When monoclinic NiBF₅ (space group C2/c) is calculated with r2SCAN+U, the largest atomic moment is 1.74 μB, the magnetisation is 0.00 T and the lead of parallel spins over the best other order is -11 meV per magnetic atom.